Computed values

gaseous Ta(OEt)3⁻, doublet, anion of: triethoxotantalum / ωB97X-D3(BJ) (remark: the ion is at best metastable) / shortest Ta–O bond length (central atom to ligand): 1.922 Å / longest centre–ligand distance r_max(Ta–O): 1.985 Å / O-Ta-O bond angle (min.): 101 ° / largest O–Ta–O bond angle: 155 °
gaseous Ta(CH3O)5 / PBE0-D3(BJ) / shortest Ta-O distance from center to ligand: 1.888 Å / maximum Ta-O bond length (center to ligand): 1.912 Å / IAO charge on the central Ta: 1.85 e / q_Bader of the central Ta: 3.02 e